compound  case  functional  remark  C_Q (e²qQ/h) of ¹⁷O [MHz]  asymmetry η$_{Q}$ of the quadrupole coupling tensor
reduced-density amorphous InGaZnO$_{4}$ (ρ = 5.53 g cm⁻³)  O atom (bonded to 3 Ga; 2.71 Å from the defect) at an O vacancy holding one H (charge -1; as H on metal; the missing O was bonded to 1 In, 1 Ga and 1 Zn; nearest metals Ga at 1.8 Å, Zn at 1.9 Å, In at 2.6 Å, Ga at 2.8 Å and Ga at 3.4 Å)  DFT-r2SCAN  such values missed their lab check; a learned potential made the glass; metals trap two of the electrons, and in HSE06 such forms are almost never as stable as charge +1  5.06  0.18